{"compound": "HfNiAs", "space_group": "P6̄m2, #187", "method": "r2SCAN", "nearest-neighbour bond length d(Ni–As) [Å]": 2.24, "nearest-neighbour bond length d(Hf–Ni) [Å]": 2.87}
{"compound": "Ca₂MnNi₄Ge₃", "space_group": "P4̄m2, #115", "method": "r2SCAN", "remark": "metallic, and in good metals electrons carry most of the heat", "B/G": 2.58, "longitudinal acoustic velocity [km s⁻¹]": 5.10, "shear wave velocity [km s⁻¹]": 2.58, "average sound velocity [km s⁻¹]": 2.89, "characteristic Debye temperature Θ [K]": 341, "amorphous limit of the lattice thermal conductivity [W/(m·K)]": 0.89}
{"compound": "FrPb2Cl5", "space_group": "I4/mcm", "method": "r²SCAN+rVV10", "avg. Bader charge (Fr) [e]": 0.89, "avg. Bader charge (Pb) [e]": 1.32, "avg. Bader charge (Cl) [e]": -0.71}
{"compound": "BaMnCuAs2", "space_group": "I-4m2", "method": "r2SCAN", "Ba 5p PDOS per atom integrated over occupied states": 6.0, "band center ε_5p − EF of occupied Ba states [eV]": -13.89, "Mn 3d PDOS per atom integrated over occupied states": 5.5, "band center ε_3d − EF of occupied Mn states [eV]": -3.30, "Cu 3d PDOS per atom integrated over occupied states": 9.7, "band center ε_3d − EF of occupied Cu states [eV]": -2.95}
{"compound": "Rb₃NaSc₂Cl₉", "space_group": "P3̄m1, #164", "method": "r²SCAN+rVV10", "magnetic polarization J [T]": 0.029, "spin polarization at EF [%]": 100}
{"compound": "CoIr2", "space_group": "Immm", "method": "r2SCAN", "magnetic polarization J [T]": 0.48, "spin polarization at EF [%]": 1}
{"compound": "Ti₃MoZn₂", "space_group": "P4/mmm, #123", "method": "r2SCAN", "unscreened free-carrier plasma energy ħω_p [eV]": 3.48, "smallest principal value of unscreened ħω_p [eV]": 2.48, "ħω of the lowest plasmon [eV]": 15.24, "solar absorptance of an opaque sample [%]": 44, "visible transmittance T_vis at a film thickness of 10 nm [%]": 18, "spectral width of the indefinite-permittivity range [eV]": 0.00}
{"compound": "LaTeI", "space_group": "Pmmn", "method": "HSE06", "calculated minimum direct band gap [eV]": 2.58, "calculated band gap with SOC [eV]": 2.31, "calculated lowest direct energy gap with spin–orbit effects [eV]": 2.31}